Calculated properties

compound & space group & case & functional & result \\
\hline
IrNiO4 & I41md & - & PBEsol & density of states within about 0.4 eV of the Fermi level 0.622 states/eV per atom; spin polarisation near the Fermi level -0.56 %; shear modulus (Hill average) 48.44 GPa; Young's modulus (Hill average) 136.0 GPa; elastic constant C11 458.3 GPa; elastic constant C12 71.34 GPa \\
Ag$_{2}$HgSnSe$_{2}$Te$_{2}$ & No. 42 & bismuth dopant on a tin site, 1/4 substitution & HSE06 & density of states within about 0.4 eV of the Fermi level 0.176 states/eV per atom \\
Sc$_{3}$HfZn$_{4}$ & No. 123 & neutral scandium antisite on the hafnium site, supercell size: 32 atoms & LDA & density of states within about 0.4 eV of the Fermi level 0.849 states/eV per atom \\
Ni2InSn3 & P42/mcm & - & PBEsol & density of states within about 0.4 eV of the Fermi level 0.365 states/eV per atom \\
TaMo7 & R-3m & - & PBEsol & density of states within about 0.4 eV of the Fermi level 0.534 states/eV per atom \\
SnGe$_{9}$ & No. 44 & neutral vacancy on the germanium sublattice (site 5 of 5), supercell size: 30 atoms & LDA & density of states within about 0.4 eV of the Fermi level 0.227 states/eV per atom \\
Sr2SnSb2 & P4/mbm & neutral H interstitial, 30-atom cell & LDA & density of states within about 0.4 eV of the Fermi level 0.494 states/eV per atom \\
Mo$_{3}$Pt$_{2}$Cu$_{3}$ & No. 115 & - & BLYP & density of states within about 0.4 eV of the Fermi level 0.666 states/eV per atom \\
Pd$_{8}$Ga$_{2}$Ge & No. 71 & - & HSE12s & density of states within about 0.4 eV of the Fermi level 0.277 states/eV per atom \\
Ni2Ge & P63/mmc & Ga substituting for Ge, 1 in 12 & BEEF-vdW & density of states within about 0.4 eV of the Fermi level 0.605 states/eV per atom \\
Mg$_{2}$Pt$_{9}$Ga & No. 123 & neutral gallium antisite on the magnesium site, supercell size: 24 atoms & r²SCAN & density of states within about 0.4 eV of the Fermi level 0.660 states/eV per atom \\
Zr$_{8}$Al$_{2}$C$_{3}$N$_{3}$ & No. 164 & - & MVS & density of states within about 0.4 eV of the Fermi level 0.260 states/eV per atom \\